Simulation summary

AsP (P2₁/m), sheet, 2 ML by rVV10 -> IP 5.36 eV
Sr₂CaPd₄Sb₃ (P4̄m2), neutral vacant palladium site (Va_Pd) (site 3 of 3), vs. pure elements, 30 atoms/cell by r²SCAN -> formation energy E_f 0.87 eV
MgSn5 (P-62m) by MACE-MPA-0 (machine-learned potential) -> formation energy 0.01 eV atom⁻¹
B8 barium oxide, (101̄0) surface plane, 16.2 Å thick film by mBEEF (remark: doubtful: it includes the strain energy of another functional's geometry) -> E_surf 0.60 J/m2
Y2IrSi2, (100) film, about 13 Å thick (on the ordered crystal's own axes), with Sc for the outermost Y by HISS+SOC -> WF 3.95 eV
Hf₂SnSSe₅ (Cm), phosphorus replacing selenium (P_Se) (site 3 of 3), substituted fraction x = 1/30 by HSE06+D3(BJ) -> theoretical maximum gap around the Fermi energy 0.587 eV, theoretical ε(lowest unoccupied) − ε(highest occupied) 0.000 eV
SrNi₂Ge₂ (I4/mmm), (101) surface plane, 7.6 Å thick film by vdW-DF2 (remark: doubtful: it includes the strain energy of another functional's geometry) -> E_surf 0.68 J/m2
HfTiS₄ (C2/m), sheet, 3 ML by rVV10 (remark: doubtful: the cells may differ in a second way, such as a distortion that only some of them made, so their differences needn't come from the stated change) -> IP 6.27 eV
RuNi₂Cu (R3m), (112̄0) surface plane, 3.8 Å thick film by r²SCAN -> WF 4.24 eV
KNa2P (Pmmn), (100) surface, 9.8 Å film by PBEsol -> E_surf 0.45 J/m2
SrMgAgZn (R3m), neutral magnesium-on-silver antisite (Mg_Ag), vs. pure elements, 32 atoms/cell by r²SCAN -> formation energy E_f 0.66 eV
Ca₄MgNbO₆ (C2/m) by WC (remark: doubtful: it includes the strain energy of another functional's geometry) -> ΔE_mix vs. C2/m Mg₅NbO₆ and C2/m Ca₅NbO₆ 24.56 meV per atom
HfPdCu, (110) film, about 7 Å thick, with Co for the outermost Cu by LDA -> net spin moment 0.18 μ_B/atom
InAl₃P₃As (C2) by LDA -> theoretical maximum gap around the Fermi energy 0.865 eV, theoretical ε(lowest unoccupied) − ε(highest occupied) 0.865 eV
CdPSe₂S (C2/m), sheet, 2 ML by r²SCAN+D3(BJ) -> IP 6.00 eV
MgCdSe₂ (P4̄m2), arsenic replacing selenium (As_Se), substituted fraction x = 1/16 by r²SCAN -> theoretical maximum gap around the Fermi energy 1.197 eV, theoretical ε(lowest unoccupied) − ε(highest occupied) 0.390 eV
stannite copper cadmium germanium selenide (I4̄2m) by HSE06 -> theoretical maximum gap around the Fermi energy 0.856 eV, theoretical ε(lowest unoccupied) − ε(highest occupied) 0.856 eV [observed: band gap 1.2 eV (α, stannite type)]
CaPb₂SnTeS₃ (Pm) by PBEsol -> bulk modulus B 47 GPa
Tl₃AgH₄ (Imm2) by PBEsol -> formation energy 0.28 eV atom⁻¹
HfZr₁₂Zn₃ (P4/mmm) by HSE06 -> electronic density of states near the Fermi level (within about 0.4 eV) 0.792 states/eV per atom
La₂BiS (R3̄m), (112̄0) surface plane, 10.9 Å thick film by HSE06 -> electronic density of states near the Fermi level (within about 0.2 eV) 0.361 states/eV per atom
Ba6Sr2Pd (Fm-3m), (111) surface, 7.2 Å film by HSE06 -> WF 2.24 eV
HP-clinoenstatite magnesium metasilicate by HSE06 -> unit-cell parameter a 9.427 angstrom, b 8.853 angstrom, unit-cell parameter c 5.010 angstrom, lattice parameter β (conventional cell) 103.1 degrees
ZrTa₃C₄ (I4/mmm), neutral vacant carbon site (Va_C) (next to 4 Ta and 2 Zr), periodic cell with 32 atoms by r²SCAN+D3(BJ)-ATM+SOC -> electronic density of states near the Fermi level (within about 0.4 eV) 0.299 states/eV per atom